DFT results

DFT (r2SCAN) run on PtMnAcO6 (space group P312) finished: sizes of spin moments (with spin-orbit coupling, Mn) = 2.41 μB, sizes of spin moments (with spin-orbit coupling, Pt) = 0.23 μB, net spin moment (with spin-orbit coupling) = 2.13 μB per formula unit
r²SCAN+U run on NpInRbCl6 (space group P4_2nm) finished: sizes of spin moments (with spin-orbit coupling, Np) = 2.74 μB, net spin moment (with spin-orbit coupling) = 2.87 μB per formula unit
DFT (r2SCAN) run on VTi2SbN (space group Cmcm) finished: sizes of spin moments (with spin-orbit coupling, V) = 1.15 μB
r²SCAN+U run on PuIn2RbI6 (space group R3) finished: sizes of spin moments (with spin-orbit coupling, Pu) = 4.77 μB, net spin moment (with spin-orbit coupling) = 4.86 μB per formula unit
DFT (r2SCAN) run on Fe5NbTa6 (space group Immm) finished: sizes of spin moments (with spin-orbit coupling, Ta) = 0.30 μB, sizes of spin moments (with spin-orbit coupling, Fe) = 1.64 μB, net spin moment (with spin-orbit coupling) = 4.56 μB per formula unit
r²SCAN+rVV10 run on FeMnCuTe3 (space group P2_1/m) finished: sizes of spin moments (with spin-orbit coupling, Mn) = 3.90 μB, sizes of spin moments (with spin-orbit coupling, Fe) = 2.97 μB, net spin moment (with spin-orbit coupling) = 0.64 μB per formula unit
r²SCAN+rVV10 run on MnCu2SiTe4 (space group I-42m) finished: sizes of spin moments (with spin-orbit coupling, Mn) = 4.33 μB
r²SCAN+rVV10 run on HfCe2Rb3Se6 (space group C2/m) finished: sizes of spin moments (with spin-orbit coupling, Ce) = 1.09 μB, sizes of spin moments (with spin-orbit coupling, Hf) = 0.17 μB